Q: What does PET-OMat-S (machine-learned potential) give for Cd₄S₂Se₃Zn [Imm2]?
A: The bulk modulus B_0 is 50 GPa.

Task: estimate the PET-MAD-S 1.6 (machine-learned potential) result for Bi8Pd3Rh [C2/m].
Answer: bulk modulus B_0 37 GPa

Q: What does DFT (PBEsol) give for MgSe₃Zn₂ [P3m1]?
A: The bulk modulus B_0 is 58 GPa.

Q: What does DFT (PBEsol) give for alpha-quartz O₂Si (at p = 1.5 GPa)?
A: The bulk modulus B_0 is 40 GPa.
Measurements on O2Si (α-quartz, P3121) at ambient pressure find a bulk modulus of 37 GPa.

Q: What does SevenNet-l3i5 (machine-learned potential) give for O₈Pb₃Zr [C222]?
A: The bulk modulus B_0 is 116 GPa.

Q: What does hybrid DFT (HSE06) give for FeIrSi₂ [P4/mmm]?
A: The bulk modulus B_0 is 270 GPa.

Q: What does SevenNet-l3i5 (machine-learned potential) give for Cl₂ORb₄ [I4/mmm]?
A: The bulk modulus B_0 is 16 GPa.

Task: estimate the DFT (PBEsol) result for Cd₂HgSeTe₂ [C2].
Answer: bulk modulus B_0 38 GPa

Task: estimate the PET-OMAD-S+D3(BJ) (machine-learned potential) result for BaCa₃S₄ [Cmmm].
Answer: bulk modulus B_0 59 GPa

Task: estimate the DFT (PBEsol) result for AsAu₄Ba₂Ca₂P₃ [Cm].
Answer: bulk modulus B_0 70 GPa

Q: What does PET-OMAD-S (machine-learned potential) give for GeRh₂Sb [Pmc2₁]?
A: The bulk modulus B_0 is 149 GPa.

Q: What does DFT (r2SCAN) give for MoPt₂W [P4/mmm]?
A: The bulk modulus B_0 is 305 GPa.

Task: estimate the DFT (PBEsol) result for Ag₇Ni [Fm3̄m].
Answer: bulk modulus B_0 129 GPa

Q: What does DFT (PBEsol) give for K2Na2PbO4 [C2/m]?
A: The bulk modulus B_0 is 45 GPa.

Task: estimate the DFT (PBEsol) result for NaIn2BiI6 [R3].
Answer: bulk modulus B_0 14 GPa

Q: What does DFT (PBEsol) give for Al₅AsBi₂P₂ [C2]?
A: The bulk modulus B_0 is 64 GPa.

Task: estimate the PET-MAD-S 1.6+D3(BJ) (machine-learned potential) result for Ga4AlP5 [R3m].
Answer: bulk modulus B_0 82 GPa

Task: estimate the DFT (PBEsol) result for F₆NaRh [R3̄].
Answer: bulk modulus B_0 6 GPa

Task: estimate the hybrid DFT (HSE06) result for ZrMoNiSi3 [Amm2].
Answer: bulk modulus B_0 162 GPa

Q: What does PET-MAD-S 1.6 (machine-learned potential) give for GeSSeSr [P4/mmm]?
A: The bulk modulus B_0 is 57 GPa.

Task: estimate the HSE06+D3(BJ) result for GePdSe₄ [P2/m].
Answer: bulk modulus B_0 44 GPa

Q: What does rVV10 give for S₄SnV [P2/m]?
A: The bulk modulus B_0 is 43 GPa.

Task: estimate the DFT (PBEsol) result for Ba₂Ge [Fm3̄m].
Answer: bulk modulus B_0 23 GPa

Task: estimate the DFT (PBEsol) result for MgCd3HgTe5 [R3m].
Answer: bulk modulus B_0 40 GPa

Task: estimate the DFT (PBEsol) result for Co₃NiRh₂ [C2/m].
Answer: bulk modulus B_0 238 GPa

Q: What does SevenNet-l3i5 (machine-learned potential) give for SrAl2Ge2O8 [P-3]?
A: The bulk modulus B_0 is 81 GPa.

Q: What does GFN1-xTB (tight binding) give for AlP₃ [R3̄m]?
A: The bulk modulus B_0 is 85 GPa.

Task: estimate the DFT (PBEsol) result for Mo₂NbTi [Fm3̄m].
Answer: bulk modulus B_0 209 GPa

Task: estimate the DFT (PBEsol) result for Li₂PtS₂ [Cmc2₁].
Answer: bulk modulus B_0 49 GPa

Q: What does MACE-MPA-0 (machine-learned potential) give for MgPt2Ni [Cmmm]?
A: The bulk modulus B_0 is 160 GPa.

Task: estimate the DFT (PBEsol) result for AuCaLa₃ [Pm3̄m].
Answer: bulk modulus B_0 39 GPa

Task: estimate the DFT (PBEsol) result for TiVCu2Ge4 [P4mm].
Answer: bulk modulus B_0 139 GPa